Simulation summary

formula, case, theory, remark, result
CH3 on an initially clean (110) surface of RuAl, "coverage 1.00 per nm², intact", r²SCAN+rVV10, -, net Bader charge on the adsorbate -0.52 e; work function change on adsorption -0.29 eV; magnitude of the adsorbate's Hirshfeld spin moment 0.00 μB
atomic Zn adsorbed on Ru(0001) precovered with 11.8 O per nm², 1.02 nm² cell, rev-vdW-DF2, -, net Bader charge on the adsorbate 0.55 e; work function change on adsorption -0.80 eV; highest harmonic wavenumber of the adsorbate 123 cm-1
CH3NCH adsorbed on Si-terminated C54-TiSi2(111), -, rev-vdW-DF2, -, net Bader charge on the adsorbate -1.58 e; work function change on adsorption (one adsorbate per 1.36 nm²) -0.38 eV; highest harmonic wavenumber of the adsorbate 3025 cm-1
CH3NC(CH2)NCH3 on Si-terminated CoSi2(111), -, rev-vdW-DF2, -, net Bader charge on the adsorbate -1.29 e; work function change on adsorption (one adsorbate per 1.12 nm²) -0.82 eV; highest harmonic wavenumber of the adsorbate 3169 cm-1
Ir(CO) adsorbed on Ir(111), -, rev-vdW-DF2, -, net Bader charge on the adsorbate 0.00 e; work function change on adsorption (one adsorbate per 1.03 nm²) -0.03 eV; highest harmonic wavenumber of the adsorbate 1971 cm-1
Al(CH3)Br adsorbed on Mo(110), -, rev-vdW-DF2, "a bond is so stretched that an adsorbate may be little more than its pieces; some starts fell apart, so it may be short-lived", net Bader charge on the adsorbate -0.06 e; work function change on adsorption (one adsorbate per 1.12 nm²) -0.27 eV; highest harmonic wavenumber of the adsorbate 3020 cm-1
atomic O adsorbed on Rh(111) precovered with 6.0 Cl per nm², 1.01 nm² cell, rev-vdW-DF2, -, net Bader charge on the adsorbate -0.72 e; work function change on adsorption 0.23 eV; highest harmonic wavenumber of the adsorbate 498 cm-1
Y(EtCp)3 adsorbed on bare Cu(111), "coverage 0.67 per nm², intact", r²SCAN+rVV10, -, net Bader charge on the adsorbate 0.05 e; work function change on adsorption -1.20 eV